Relaxed structures from a DFT study of Al(CH3CH(CH2)CH3)2Cl adsorbed on Al-terminated Ni2Al3(10-11)

They can include metastable forms and reference structures, such as a clean host or a free molecule. Learned potentials proposed many of the starting structures, and made any amorphous part.

A slab (Al97C8ClH18Ni48), relaxed in rev-vdW-DF2 with the first 80 atoms held:
172
Lattice="14.4624 0 0 -5.5086 13.3723 0 0 0 27.5" pbc="T T F"
Al 3.022 0.398 6
Al 11.372 2.069 6
Al 5.26 3.741 6
Al -0.852 5.412 6
Al 7.498 7.084 6
Al 1.386 8.755 6
Al 9.737 10.427 6
Al 3.625 12.099 6
Al 5.679 1.039 6.108
Al 8.526 1.554 6.054
Al -0.432 2.711 6.108
Al 2.414 3.226 6.054
Al 7.918 4.382 6.108
Al 10.764 4.897 6.054
Al 1.806 6.054 6.108
Al 4.652 6.569 6.054
Al 10.156 7.725 6.108
Al -1.46 8.24 6.054
Al 4.044 9.397 6.108
Al 6.891 9.912 6.054
Al -2.068 11.068 6.108
Al 0.779 11.583 6.054
Al 6.283 12.74 6.108
Al -5.333 13.255 6.054
Ni 1.365 1.507 7.418
Ni 9.716 3.178 7.418
Ni 3.604 4.85 7.418
Ni -2.508 6.521 7.418
Ni 5.842 8.193 7.418
Ni -0.27 9.864 7.418
Ni 8.081 11.536 7.418
Ni 1.969 13.207 7.418
Ni 10.133 0.478 7.528
Ni 4.022 2.149 7.528
Ni 12.372 3.821 7.528
Ni 6.26 5.492 7.528
Ni 0.148 7.164 7.528
Ni 8.498 8.835 7.528
Ni 2.386 10.507 7.528
Ni -3.725 12.178 7.528
Al 5.819 0.945 8.839
Al -0.292 2.617 8.839
Al 8.058 4.288 8.839
Al 1.946 5.96 8.839
Al 10.296 7.631 8.839
Al 4.184 9.303 8.839
Al -1.928 10.974 8.839
Al 6.423 12.646 8.839
Al 2.973 0.43 8.892
Al 8.477 1.587 8.946
Al 11.324 2.102 8.892
Al 2.365 3.258 8.946
Al 5.212 3.773 8.892
Al 10.716 4.929 8.946
Al -0.9 5.445 8.892
Al 4.604 6.601 8.946
Al 7.45 7.116 8.892
Al -1.508 8.273 8.946
Al 1.338 8.788 8.892
Al 6.843 9.944 8.946
Al 9.689 10.459 8.892
Al 0.73 11.616 8.946
Al 3.577 12.131 8.892
Al -5.381 13.287 8.946
Ni 10.275 0.383 10.257
Ni 4.163 2.054 10.257
Ni 12.514 3.726 10.257
Ni 6.402 5.397 10.257
Ni 0.29 7.069 10.257
Ni 8.64 8.74 10.257
Ni 2.529 10.412 10.257
Ni -3.583 12.083 10.257
Ni 12.932 1.025 10.366
Ni 6.82 2.696 10.366
Ni 0.708 4.368 10.366
Ni 9.058 6.04 10.366
Ni 2.946 7.711 10.366
Ni -3.166 9.383 10.366
Ni 5.185 11.054 10.366
Ni -0.927 12.726 10.366
Al 8.608 1.501 11.648
Al 2.498 3.168 11.64
Al 10.858 4.855 11.648
Al 4.742 6.516 11.644
Al 0.855 11.526 11.648
Al -5.253 13.194 11.646
Al 5.792 0.964 11.722
Al -0.316 2.627 11.709
Al 8.03 4.306 11.721
Al 1.932 5.973 11.698
Al 10.282 7.642 11.71
Al -1.37 8.168 11.68
Al 4.16 9.321 11.716
Al 6.972 9.859 11.651
Al -1.949 10.989 11.714
Al 6.395 12.662 11.718
Al 2.936 0.451 11.777
Al 11.286 2.126 11.777
Al 5.178 3.797 11.776
Al -0.929 5.463 11.824
Al 7.417 7.145 11.777
Al 1.303 8.825 11.767
Al 9.651 10.482 11.778
Al 3.539 12.154 11.781
Ni 13.11 0.903 13.194
Ni 6.996 2.576 13.206
Ni 0.885 4.253 13.178
Ni 9.226 5.921 13.192
Ni 3.128 7.588 13.191
Ni -2.998 9.273 13.188
Ni 5.354 10.935 13.215
Ni -0.752 12.615 13.2
Ni 1.281 1.56 13.275
Ni 9.636 3.243 13.282
Ni 3.526 4.903 13.266
Ni -2.575 6.597 13.283
Ni 5.758 8.254 13.28
Ni -0.378 9.904 13.287
Ni 7.992 11.591 13.282
Ni 1.882 13.256 13.293
Al 8.806 1.377 14.429
Al 2.672 3.052 14.417
Al 11.023 4.755 14.442
Al 4.913 6.396 14.43
Al 7.15 9.736 14.443
Al 1.039 11.372 14.426
Al -5.07 13.077 14.435
Al 3.037 0.389 14.489
Al 5.611 1.086 14.485
Al 11.407 2.085 14.481
Al -0.494 2.768 14.466
Al 5.28 3.735 14.49
Al 7.862 4.421 14.492
Al 1.739 6.085 14.45
Al 7.514 7.071 14.487
Al 10.102 7.755 14.467
Al 1.35 8.691 14.451
Al 3.937 9.438 14.472
Al 9.75 10.409 14.488
Al -2.139 11.12 14.471
Al 3.635 12.083 14.498
Al 6.207 12.8 14.476
Al -0.823 5.414 14.603
Al -1.322 8.138 14.623
H 2.255 5.69 16.489
H 10.918 4.895 16.576
Cl -1.631 8.28 16.944
Al -0.763 6.047 17.196
H 1.092 3.692 17.392
H 2.867 3.489 17.485
C 2.193 5.57 17.613
H 10.806 2.716 17.745
H 9.2 3.494 17.689
C 10.881 4.898 17.712
H 4.38 5.5 17.727
H 8.999 6.005 17.671
H 10.446 7.043 17.783
C 2.014 4.075 17.867
H 3.681 7.139 17.887
H 1.218 7.467 17.973
C 10.22 3.577 18.103
C 3.535 6.077 18.141
C 10.008 6.087 18.106
C 0.995 6.39 18.091
C 12.32 5.026 18.224
H 12.773 4.017 18.3
H 1.934 3.879 18.949
H 10.148 3.503 19.201
H 3.571 5.988 19.239
H 9.901 6.122 19.203
H 0.866 6.225 19.18
H -2.163 5.419 19.259

A slab (Al97C8ClH18Ni48), relaxed in rev-vdW-DF2 with the first 80 atoms held:
172
Lattice="14.4624 0 0 -5.5086 13.3723 0 0 0 27.5" pbc="T T F"
Al 3.022 0.398 6
Al 11.372 2.069 6
Al 5.26 3.741 6
Al -0.852 5.412 6
Al 7.498 7.084 6
Al 1.386 8.755 6
Al 9.737 10.427 6
Al 3.625 12.099 6
Al 5.679 1.039 6.107
Al 8.526 1.554 6.054
Al -0.432 2.711 6.107
Al 2.414 3.226 6.054
Al 7.918 4.382 6.107
Al 10.764 4.897 6.054
Al 1.806 6.054 6.107
Al 4.652 6.569 6.054
Al 10.156 7.725 6.107
Al -1.46 8.24 6.054
Al 4.044 9.397 6.107
Al 6.891 9.912 6.054
Al -2.068 11.068 6.107
Al 0.779 11.583 6.054
Al 6.283 12.74 6.107
Al -5.333 13.255 6.054
Ni 1.365 1.507 7.418
Ni 9.716 3.178 7.418
Ni 3.604 4.85 7.418
Ni -2.508 6.521 7.418
Ni 5.842 8.193 7.418
Ni -0.27 9.864 7.418
Ni 8.081 11.536 7.418
Ni 1.969 13.207 7.418
Ni 10.133 0.478 7.528
Ni 4.022 2.149 7.528
Ni 12.372 3.821 7.528
Ni 6.26 5.492 7.528
Ni 0.148 7.164 7.528
Ni 8.498 8.835 7.528
Ni 2.386 10.507 7.528
Ni -3.725 12.178 7.528
Al 5.819 0.945 8.839
Al -0.292 2.617 8.839
Al 8.058 4.288 8.839
Al 1.946 5.96 8.839
Al 10.296 7.631 8.839
Al 4.184 9.303 8.839
Al -1.928 10.974 8.839
Al 6.423 12.646 8.839
Al 2.973 0.43 8.892
Al 8.477 1.587 8.946
Al 11.324 2.102 8.892
Al 2.365 3.258 8.946
Al 5.212 3.773 8.892
Al 10.716 4.929 8.946
Al -0.9 5.445 8.892
Al 4.604 6.601 8.946
Al 7.45 7.116 8.892
Al -1.508 8.273 8.946
Al 1.338 8.788 8.892
Al 6.843 9.944 8.946
Al 9.689 10.459 8.892
Al 0.73 11.616 8.946
Al 3.577 12.131 8.892
Al -5.381 13.287 8.946
Ni 10.275 0.383 10.257
Ni 4.163 2.054 10.257
Ni 12.514 3.726 10.257
Ni 6.402 5.397 10.257
Ni 0.29 7.069 10.257
Ni 8.64 8.74 10.257
Ni 2.529 10.412 10.257
Ni -3.583 12.083 10.257
Ni 12.932 1.025 10.366
Ni 6.82 2.696 10.366
Ni 0.708 4.368 10.366
Ni 9.058 6.04 10.366
Ni 2.946 7.711 10.366
Ni -3.166 9.383 10.366
Ni 5.185 11.054 10.366
Ni -0.927 12.726 10.366
Al 8.61 1.513 11.639
Al 10.85 4.841 11.646
Al -1.388 8.183 11.646
Al 5.793 0.964 11.703
Al -0.317 2.635 11.724
Al 2.498 3.179 11.651
Al 8.016 4.319 11.737
Al 1.929 5.973 11.715
Al 4.751 6.511 11.687
Al 10.269 7.649 11.719
Al 1.281 8.809 11.749
Al 6.96 9.845 11.655
Al -1.963 10.995 11.719
Al 0.86 11.529 11.657
Al 6.393 12.663 11.726
Al -5.254 13.195 11.651
Al 2.936 0.457 11.78
Al 11.293 2.124 11.78
Al 5.165 3.798 11.765
Al -0.932 5.469 11.786
Al 7.415 7.148 11.755
Al 4.118 9.347 11.785
Al 9.646 10.48 11.778
Al 3.536 12.177 11.757
Ni 13.11 0.903 13.208
Ni 7.002 2.585 13.191
Ni 0.888 4.247 13.214
Ni 9.24 5.912 13.19
Ni 3.115 7.606 13.182
Ni -2.994 9.257 13.212
Ni 5.353 10.94 13.194
Ni -0.76 12.617 13.207
Ni 1.289 1.568 13.291
Ni 9.646 3.226 13.28
Ni 3.538 4.939 13.301
Ni -2.591 6.582 13.29
Ni 5.751 8.211 13.272
Ni -0.365 9.932 13.264
Ni 7.987 11.576 13.293
Ni 1.865 13.286 13.252
Al 5.58 1.138 14.447
Al 8.801 1.352 14.416
Al 2.736 3.053 14.421
Al 11.025 4.724 14.439
Al 7.453 6.994 14.431
Al -1.147 8.058 14.42
Al 1.456 8.821 14.434
Al -5.075 13.07 14.434
Al 3.029 0.381 14.495
Al 11.396 2.05 14.494
Al -0.492 2.75 14.487
Al 5.337 3.837 14.451
Al 7.916 4.388 14.527
Al -0.835 5.396 14.502
Al 1.719 6.134 14.456
Al 10.046 7.765 14.47
Al 7.118 9.708 14.458
Al 9.735 10.398 14.487
Al -2.142 11.108 14.48
Al 1.01 11.444 14.453
Al 3.596 12.047 14.45
Al 6.193 12.773 14.484
Al 4.749 6.511 14.676
Al 4.11 9.395 14.657
H 6.706 9.889 16.575
Cl 4.425 6.625 16.988
Al 3.876 8.988 17.232
H 1.51 8.089 17.383
H 1.495 9.842 17.552
H 8.581 11.121 17.643
H 8.53 8.589 17.652
C 6.773 9.886 17.711
H 7.059 12.051 17.74
H 6.982 7.71 17.788
C 2 8.927 17.922
C 7.524 8.616 18.101
C 7.569 11.136 18.084
C 5.34 9.898 18.252
H 4.973 10.944 18.302
H 7.639 8.576 19.197
H 7.676 11.203 19.178
H 5.352 9.539 19.298
C 1.729 8.779 19.431
H 2.142 6.632 19.465
H 0.639 8.639 19.576
H 1.607 10.928 19.798
H 3.522 7.645 19.945
C 2.425 7.545 20.011
H 3.209 10.227 20.126
C 2.125 10.043 20.198
H 2.168 7.402 21.072
H 1.873 9.956 21.266

A slab (Al97C8ClH18Ni48), relaxed in rev-vdW-DF2 with the first 80 atoms held:
172
Lattice="14.4624 0 0 -5.5086 13.3723 0 0 0 27.5" pbc="T T F"
Al 3.022 0.398 6
Al 11.372 2.069 6
Al 5.26 3.741 6
Al -0.852 5.412 6
Al 7.498 7.084 6
Al 1.386 8.755 6
Al 9.737 10.427 6
Al 3.625 12.099 6
Al 5.679 1.039 6.107
Al 8.526 1.554 6.054
Al -0.432 2.711 6.107
Al 2.414 3.226 6.054
Al 7.918 4.382 6.107
Al 10.764 4.897 6.054
Al 1.806 6.054 6.107
Al 4.652 6.569 6.054
Al 10.156 7.725 6.107
Al -1.46 8.24 6.054
Al 4.044 9.397 6.107
Al 6.891 9.912 6.054
Al -2.068 11.068 6.107
Al 0.779 11.583 6.054
Al 6.283 12.74 6.107
Al -5.333 13.255 6.054
Ni 1.365 1.507 7.418
Ni 9.716 3.178 7.418
Ni 3.604 4.85 7.418
Ni -2.508 6.521 7.418
Ni 5.842 8.193 7.418
Ni -0.27 9.864 7.418
Ni 8.081 11.536 7.418
Ni 1.969 13.207 7.418
Ni 10.133 0.478 7.528
Ni 4.022 2.149 7.528
Ni 12.372 3.821 7.528
Ni 6.26 5.492 7.528
Ni 0.148 7.164 7.528
Ni 8.498 8.835 7.528
Ni 2.386 10.507 7.528
Ni -3.725 12.178 7.528
Al 5.819 0.945 8.839
Al -0.292 2.617 8.839
Al 8.058 4.288 8.839
Al 1.946 5.96 8.839
Al 10.296 7.631 8.839
Al 4.184 9.303 8.839
Al -1.928 10.974 8.839
Al 6.423 12.646 8.839
Al 2.973 0.43 8.892
Al 8.477 1.587 8.946
Al 11.324 2.102 8.892
Al 2.365 3.258 8.946
Al 5.212 3.773 8.892
Al 10.716 4.929 8.946
Al -0.9 5.445 8.892
Al 4.604 6.601 8.946
Al 7.45 7.116 8.892
Al -1.508 8.273 8.946
Al 1.338 8.788 8.892
Al 6.843 9.944 8.946
Al 9.689 10.459 8.892
Al 0.73 11.616 8.946
Al 3.577 12.131 8.892
Al -5.381 13.287 8.946
Ni 10.275 0.383 10.257
Ni 4.163 2.054 10.257
Ni 12.514 3.726 10.257
Ni 6.402 5.397 10.257
Ni 0.29 7.069 10.257
Ni 8.64 8.74 10.257
Ni 2.529 10.412 10.257
Ni -3.583 12.083 10.257
Ni 12.932 1.025 10.366
Ni 6.82 2.696 10.366
Ni 0.708 4.368 10.366
Ni 9.058 6.04 10.366
Ni 2.946 7.711 10.366
Ni -3.166 9.383 10.366
Ni 5.185 11.054 10.366
Ni -0.927 12.726 10.366
Al -1.378 8.185 11.648
Al 6.98 9.862 11.647
Al -5.255 13.194 11.639
Al 5.794 0.962 11.718
Al 8.615 1.495 11.683
Al 11.279 2.152 11.733
Al -0.314 2.632 11.709
Al 2.498 3.171 11.651
Al 8.035 4.304 11.719
Al 10.843 4.849 11.652
Al 1.919 5.979 11.722
Al 4.734 6.513 11.65
Al 10.263 7.654 11.73
Al 4.162 9.316 11.708
Al -1.959 10.994 11.725
Al 0.852 11.528 11.651
Al 3.509 12.154 11.724
Al 2.935 0.456 11.777
Al 5.177 3.797 11.781
Al -0.935 5.465 11.786
Al 7.411 7.141 11.778
Al 1.305 8.812 11.786
Al 9.658 10.481 11.778
Al 6.349 12.698 11.778
Ni 13.11 0.896 13.181
Ni 6.989 2.584 13.215
Ni 0.882 4.25 13.207
Ni 9.236 5.93 13.211
Ni 3.123 7.594 13.211
Ni -2.985 9.261 13.205
Ni 5.36 10.945 13.165
Ni -0.759 12.604 13.207
Ni 1.28 1.563 13.278
Ni 9.608 3.212 13.297
Ni 3.519 4.908 13.283
Ni -2.593 6.564 13.29
Ni 5.757 8.256 13.283
Ni -0.348 9.927 13.291
Ni 8.005 11.585 13.271
Ni 1.893 13.291 13.284
Al 11.34 1.969 14.393
Al -0.543 2.753 14.448
Al 2.669 3.051 14.442
Al 11.04 4.67 14.428
Al 4.926 6.394 14.437
Al -1.19 8.058 14.432
Al 3.958 9.486 14.445
Al 1.089 11.416 14.426
Al 3.695 12.164 14.378
Al -5.074 13.078 14.428
Al 3.031 0.385 14.49
Al 5.604 1.075 14.477
Al 5.269 3.728 14.494
Al 7.844 4.448 14.476
Al -0.838 5.391 14.505
Al 1.737 6.1 14.484
Al 7.528 7.109 14.491
Al 10.116 7.757 14.505
Al 1.408 8.751 14.503
Al 7.111 9.771 14.458
Al 9.745 10.397 14.492
Al -2.137 11.109 14.491
Al 8.656 1.459 14.631
Al 6.326 12.709 14.643
H 5.53 10.304 16.65
Cl 8.715 1.362 16.954
H 8.416 13.335 17
Al 10.8 0.042 17.067
H -0.024 1.666 17.163
H 11.972 2.319 17.54
H 3.556 11.587 17.6
C -0.225 0.737 17.729
H 3.681 9.121 17.837
C 5.406 10.46 17.75
H 7.382 11.393 17.887
C 4.596 11.749 17.944
C 11.817 1.397 18.134
H 5.247 8.302 18.095
H 0.724 0.41 18.181
H 7.387 9.641 18.191
C 4.678 9.226 18.293
C 6.811 10.568 18.344
C 13.151 0.984 18.777
H 11.102 1.683 18.931
H 4.519 11.969 19.029
H 13 0.04 19.336
H -0.656 3.001 19.267
H 4.538 9.311 19.383
H 6.758 10.757 19.43
C -0.825 2.039 19.779
H 0.12 1.739 20.259
H 12.89 2.208 20.569

A slab (Al97C8ClH18Ni48), relaxed in rev-vdW-DF2 with the first 80 atoms held:
172
Lattice="14.4624 0 0 -5.5086 13.3723 0 0 0 27.5" pbc="T T F"
Al 3.022 0.398 6
Al 11.372 2.069 6
Al 5.26 3.741 6
Al -0.852 5.412 6
Al 7.498 7.084 6
Al 1.386 8.755 6
Al 9.737 10.427 6
Al 3.625 12.099 6
Al 5.679 1.039 6.107
Al 8.526 1.554 6.054
Al -0.432 2.711 6.107
Al 2.414 3.226 6.054
Al 7.918 4.382 6.107
Al 10.764 4.897 6.054
Al 1.806 6.054 6.107
Al 4.652 6.569 6.054
Al 10.156 7.725 6.107
Al -1.46 8.24 6.054
Al 4.044 9.397 6.107
Al 6.891 9.912 6.054
Al -2.068 11.068 6.107
Al 0.779 11.583 6.054
Al 6.283 12.74 6.107
Al -5.333 13.255 6.054
Ni 1.365 1.507 7.418
Ni 9.716 3.178 7.418
Ni 3.604 4.85 7.418
Ni -2.508 6.521 7.418
Ni 5.842 8.193 7.418
Ni -0.27 9.864 7.418
Ni 8.081 11.536 7.418
Ni 1.969 13.207 7.418
Ni 10.133 0.478 7.528
Ni 4.022 2.149 7.528
Ni 12.372 3.821 7.528
Ni 6.26 5.492 7.528
Ni 0.148 7.164 7.528
Ni 8.498 8.835 7.528
Ni 2.386 10.507 7.528
Ni -3.725 12.178 7.528
Al 5.819 0.945 8.839
Al -0.292 2.617 8.839
Al 8.058 4.288 8.839
Al 1.946 5.96 8.839
Al 10.296 7.631 8.839
Al 4.184 9.303 8.839
Al -1.928 10.974 8.839
Al 6.423 12.646 8.839
Al 2.973 0.43 8.892
Al 8.477 1.587 8.946
Al 11.324 2.102 8.892
Al 2.365 3.258 8.946
Al 5.212 3.773 8.892
Al 10.716 4.929 8.946
Al -0.9 5.445 8.892
Al 4.604 6.601 8.946
Al 7.45 7.116 8.892
Al -1.508 8.273 8.946
Al 1.338 8.788 8.892
Al 6.843 9.944 8.946
Al 9.689 10.459 8.892
Al 0.73 11.616 8.946
Al 3.577 12.131 8.892
Al -5.381 13.287 8.946
Ni 10.275 0.383 10.257
Ni 4.163 2.054 10.257
Ni 12.514 3.726 10.257
Ni 6.402 5.397 10.257
Ni 0.29 7.069 10.257
Ni 8.64 8.74 10.257
Ni 2.529 10.412 10.257
Ni -3.583 12.083 10.257
Ni 12.932 1.025 10.366
Ni 6.82 2.696 10.366
Ni 0.708 4.368 10.366
Ni 9.058 6.04 10.366
Ni 2.946 7.711 10.366
Ni -3.166 9.383 10.366
Ni 5.185 11.054 10.366
Ni -0.927 12.726 10.366
Al 8.595 1.487 11.649
Al 4.737 6.527 11.64
Al 6.976 9.857 11.646
Al -5.261 13.197 11.648
Al 2.916 0.452 11.75
Al -0.326 2.637 11.72
Al 2.494 3.172 11.653
Al 8.026 4.307 11.728
Al 10.844 4.838 11.652
Al 1.919 5.979 11.704
Al 10.272 7.648 11.722
Al -1.375 8.193 11.651
Al 4.145 9.333 11.736
Al -1.946 10.988 11.715
Al 0.876 11.527 11.686
Al 6.395 12.663 11.718
Al 5.756 0.988 11.782
Al 11.282 2.122 11.778
Al 5.172 3.818 11.758
Al -0.937 5.472 11.78
Al 7.419 7.139 11.779
Al 1.293 8.813 11.764
Al 9.657 10.483 11.787
Al 3.544 12.162 11.761
Ni 13.1 0.902 13.211
Ni 6.991 2.582 13.189
Ni 0.878 4.259 13.208
Ni 9.236 5.917 13.21
Ni 3.128 7.6 13.19
Ni -2.986 9.26 13.211
Ni 5.368 10.928 13.194
Ni -0.764 12.621 13.185
Ni 1.27 1.572 13.265
Ni 9.627 3.22 13.29
Ni 3.503 4.927 13.252
Ni -2.585 6.583 13.292
Ni 5.771 8.241 13.282
Ni -0.334 9.951 13.3
Ni 7.998 11.595 13.289
Ni 1.879 13.227 13.268
Al 3.072 0.447 14.444
Al 8.759 1.349 14.445
Al 2.658 3.078 14.44
Al 11.025 4.714 14.436
Al 1.712 6.148 14.45
Al 4.919 6.372 14.421
Al -1.142 8.069 14.423
Al 7.159 9.733 14.438
Al 3.585 12.018 14.444
Al -5.04 13.08 14.426
Al 11.373 2.045 14.489
Al -0.502 2.75 14.481
Al 5.242 3.696 14.453
Al 7.837 4.407 14.492
Al -0.842 5.397 14.494
Al 7.517 7.057 14.493
Al 10.09 7.769 14.483
Al 1.46 8.843 14.452
Al 4.035 9.409 14.524
Al 9.759 10.418 14.503
Al -2.147 11.136 14.46
Al 6.178 12.779 14.473
Al 5.72 1.043 14.64
Al 0.881 11.524 14.663
H 3.127 0.547 16.762
H 8.419 1.639 16.86
Cl 0.59 11.629 16.981
Al 6.044 0.665 17.199
H 10.683 1.029 17.621
C 7.903 1.191 17.747
H 2.234 2.642 17.732
H 3.394 12.651 17.659
H 1.02 1.335 17.792
C 3.097 0.642 17.885
H -3.742 12.285 17.994
C 1.998 1.663 18.183
H -2.016 11.884 18.18
C 8.833 0.134 18.363
C 4.486 1.094 18.363
H 7.814 2.048 18.448
H 4.518 2.201 18.418
C -2.786 12.632 18.419
C 10.25 0.678 18.572
H 5.414 13.281 18.987
H 10.237 1.531 19.271
H 1.897 1.814 19.27
H 4.659 0.743 19.397
H 1.758 12.528 19.547
H -2.895 12.667 19.516
C 2.753 12.978 19.682
H 3.41 12.213 20.123
H 8.163 0.427 20.412
